First-principles data

Task: estimate the rev-vdW-DF2//r2SCAN+rVV10 result for the reaction O-[C4H12NSi]* + Hf(OiPr)4 → O-Hf(OiPr)3* + [C4H12NSi]OiPr (Hf(OiPr)4 = tetraisopropoxohafnium) at a full inhibitor layer of bis(dimethylamino)dimethylsilane (bound by SiMe2(NMe2)2 + H* → SiC4H12N* + C2H7N; 1.7 per nm²), less one molecule per cell, on amorphous HfO2 with 6.7 OH/nm² (A = 1.19 nm² per cell) (remark: not checked against measurements; one patch of a glass that a learned potential made).
Answer: TS energy relative to separated reactants -0.03 eV, reaction energy with the products still adsorbed, referenced to the separated reactants -0.93 eV and reaction energy to the fully separated products, referenced to the separated reactants -0.09 eV

Task: estimate the rev-vdW-DF2//r2SCAN+rVV10 result for the reaction NiCp2 → C10H9Ni* + H* (by C-H scission, with the H going to the surface's N; NiCp2 = bis(cyclopentadienyl)nickel) on clean TiN(100) surface (A = 1.16 nm² per cell) (remark: r2SCAN+rVV10 missed its lab check on barriers; a higher saddle may lie on the way; a lower path may exist).
Answer: TS energy relative to separated reactants -0.43 eV

Q: What does r2SCAN+rVV10 give for the reaction HfCl4 → HfCl3* + Cl* at a full inhibitor layer of thiophene (bound by thiophene → C4H3S* + ½ H2; 4.7 per nm²), less one molecule per cell, on clean Cu(111) surface (A = 1.48 nm² per cell) (remark: not checked against measurements; an unconfirmed saddle; the inhibitors move aside, over an unknown barrier)?
A: The TS energy relative to separated reactants is -0.43 eV, the E_a from the adsorbed state is 0.18 eV and the ΔE_TS, inhibited minus uninhibited surface, each at its best site is 0.68 eV.

Q: What does optB88-vdW//r2SCAN+rVV10 give for the reaction [C4H9S]* + Si(OH)(OtBu)3 → OH* + [C4H9S]Si(OtBu)3 (Si(OH)(OtBu)3 = tris(tert-butoxy)(hydroxy)silane) at a full inhibitor layer of butanethiol (bound by BuSH → C4H9S* + ½ H2; 6.1 per nm²) on clean W(110) surface (A = 1.48 nm² per cell) (remark: not checked against measurements; a surface atom is drawn up, over an unknown barrier; an inhibitor lifts off the surface, over an unknown barrier; from a constrained structure, not a true saddle)?
A: The TS energy relative to separated reactants is 10.98 eV and the E_a from the adsorbed state is 11.85 eV.